DFT results

| Crystal | Symmetry | Method | Heat of formation [eV per atom] |
|---|---|---|---|
| Mn2HfSe4 | P4122, No. 91 | DFT (r2SCAN) | -1.16 |
| Ag5Se | P-62m, No. 189 | DFT (r2SCAN) | 0.01 |
| Ca6IrZn2 | P21/c, No. 14 | DFT (r2SCAN) | -0.19 |
| MgZrIrPt | F-43m, No. 216 | DFT (r2SCAN) | -0.89 |
| RhPd6Zn5 | Cmmm, No. 65 | DFT (r2SCAN) | -0.47 |
| TiNb6Mo2 | C2/m, No. 12 | DFT (r2SCAN) | -0.05 |
| Sc2Rh3Au3 | Pmmm, No. 47 | DFT (r2SCAN) | -0.71 |
| Tl2MnGeCl6 | R-3 | r2SCAN+U+rVV10 | -1.22 |
| C12H26Cl2N2O4Pd | P-1 | r2SCAN+rVV10 | -0.32 |
| eta-W3Co3N | - | DFT (r2SCAN) | -0.06 |
| TlZnAsSe3 | P21/m, No. 11 | r2SCAN+rVV10 | -0.41 |
| La8InGa2 | Immm, No. 71 | DFT (r2SCAN) | -0.34 |
| LaRhZn | Pnma | DFT (r2SCAN) | -0.70 |
| GdMg2Ni9 | R-3m, No. 166 | DFT (r2SCAN) | -0.22 |
| Nb2MoAu | P4/mmm | DFT (r2SCAN) | -0.09 |
| AgC3O5N5 | P21/c, No. 14 | DFT (r2SCAN) | 0.17 |